Crystal  Space group  Functional  Result  observed
SrTe2  Pa-3  PBE  shear modulus (Hill average) 6.42 GPa; Young's modulus (Hill average) 17.73 GPa; elastic constant C11 36.50 GPa; elastic constant C12 18.74 GPa; elastic constant C44 5.16 GPa  -
HfNbCo2Si2  Pmc21  SevenNet-0 (machine-learned potential)  shear modulus (Hill average) 55.07 GPa; Young's modulus (Hill average) 151.5 GPa  -
PdPtNi6  Pmm2  PET-OMat-S (machine-learned potential)  shear modulus (Hill average) 63.45 GPa; Young's modulus (Hill average) 171.9 GPa  -
CuAu-ordered InGaSb2  P-4m2  MACE-MPA-0 (machine-learned potential)  shear modulus (Hill average) 21.03 GPa; Young's modulus (Hill average) 54.60 GPa; elastic constant C11 78.92 GPa; elastic constant C12 18.05 GPa; elastic constant C13 37.15 GPa; elastic constant C33 63.53 GPa  -
Heusler TiRu2Al  Fm-3m  SevenNet-l3i5 (machine-learned potential)  shear modulus (Hill average) 48.05 GPa; Young's modulus (Hill average) 132.4 GPa; elastic constant C11 267.8 GPa; elastic constant C12 137.6 GPa; elastic constant C44 39.13 GPa; Poisson's ratio (Hill average) 0.378  -
RuRhNiAl  F-43m  PET-OMat-S (machine-learned potential)  shear modulus (Hill average) 82.30 GPa; Young's modulus (Hill average) 217.5 GPa; elastic constant C11 251.6 GPa; elastic constant C12 178.8 GPa; elastic constant C44 140.7 GPa; Poisson's ratio (Hill average) 0.322  -
α-Sn  -  PBE  shear modulus (Hill average) 20.50 GPa; Young's modulus (Hill average) 51.64 GPa; elastic constant C11 55.04 GPa; elastic constant C12 26.17 GPa; elastic constant C44 25.92 GPa; Poisson's ratio (Hill average) 0.260  C11 = 69 GPa (semiconducting form), C12 = 29.3 GPa (gray tin, 300 K), C44 = 36.2 GPa (gray tin, 300 K); Sn (I41/amd): shear modulus = 20 GPa, Poisson's ratio = 0.34 (298 K); Sn (β, I41/amd): Young's modulus = 49.9 GPa (293 K)
AlIn3SbN3  R3m  MACE-MPA-0 (machine-learned potential)  shear modulus (Hill average) 33.10 GPa; Young's modulus (Hill average) 89.61 GPa; elastic constant C11 139.4 GPa; elastic constant C12 80.70 GPa; elastic constant C13 76.25 GPa; elastic constant C33 178.0 GPa  -